Computed values

DFT-r2SCAN gives KNaSmNbO5 (#129) (remark: 4f levels left out) a pressure coefficient of the band gap dE_g/dP of 14.8 meV/GPa, a calculated V(dE_g/dV) of -1.24 eV, a calculated change in the smallest direct energy gap per unit volumetric strain of -1.25 eV and a bulk modulus (K) of 83.6 GPa.